compound	symmetry	case	method	formation enthalpy [eV/atom]
Ni6Co8AlRu	I4/mmm	-	PBEsol	-0.03
YFeF6	Fm-3m	-	r2SCAN+rVV10	-3.50
MoPd2Si3	Pmc2_1	-	r²SCAN	-0.50
ordered PbS0.5Te0.125Se0.375	-	ultrathin sheet	SevenNet-l3i5 (machine-learned potential)	-0.46